Calculated properties

Task: estimate the transition-state theory with Eckart tunneling on PW6B95-D3(BJ)//ωB97X-D3(BJ) result for the homogeneous gas-phase silylation step GeCl4 + Si2Cl6 → GeCl3SiCl3 + SiCl4 (remark: not checked against measurements).
Answer: log10 k at 100 °C (high-pressure limit, k in cm³ molecule⁻¹ s⁻¹) -55.3, log10 k at 200 °C (high-pressure limit, k in cm³ molecule⁻¹ s⁻¹) -46.8, log10 k at 300 °C (high-pressure limit, k in cm³ molecule⁻¹ s⁻¹) -41.3 and log10 k at 400 °C (high-pressure limit, k in cm³ molecule⁻¹ s⁻¹) -37.4

Q: What does transition-state theory with Eckart tunneling on PW6B95-D3(BJ)//ωB97X-D3(BJ) give for GeCl4 + HN(CH3)2 → GeCl3N(CH3)2 + HCl (gas-phase protonolysis) (remark: the same calculation in ωB97M-V missed its lab check on rates)?
A: The log10 k at 100 °C (high-pressure limit, k in cm³ molecule⁻¹ s⁻¹) is -19.5, the log10 k at 200 °C (high-pressure limit, k in cm³ molecule⁻¹ s⁻¹) is -18.5, the log10 k at 300 °C (high-pressure limit, k in cm³ molecule⁻¹ s⁻¹) is -17.8 and the log10 k at 400 °C (high-pressure limit, k in cm³ molecule⁻¹ s⁻¹) is -17.3.

Q: What does transition-state theory with Eckart tunneling on ωB97M-V//ωB97X-D3(BJ) give for the gas-phase protolysis HfI4 + PH3 → Hf(PH2)I3 + HI (remark: this method missed its lab check on rates)?
A: The log10 k at 100 °C (high-pressure limit, k in cm³ molecule⁻¹ s⁻¹) is -33.0, the log10 k at 200 °C (high-pressure limit, k in cm³ molecule⁻¹ s⁻¹) is -28.7, the log10 k at 300 °C (high-pressure limit, k in cm³ molecule⁻¹ s⁻¹) is -25.8 and the log10 k at 400 °C (high-pressure limit, k in cm³ molecule⁻¹ s⁻¹) is -23.8.

Task: estimate the transition-state theory with Eckart tunneling on ωB97M-V//ωB97X-D3(BJ) result for gas-phase protolytic ligand exchange between In(CH3)3 and CH3CH(CH3)OH forming In(CH3CH(CH3)O)(CH3)2 and CH4 (remark: this method missed its lab check on rates).
Answer: log10 k at 100 °C (high-pressure limit, k in cm³ molecule⁻¹ s⁻¹) -19.6, log10 k at 200 °C (high-pressure limit, k in cm³ molecule⁻¹ s⁻¹) -18.9, log10 k at 300 °C (high-pressure limit, k in cm³ molecule⁻¹ s⁻¹) -18.3 and log10 k at 400 °C (high-pressure limit, k in cm³ molecule⁻¹ s⁻¹) -17.9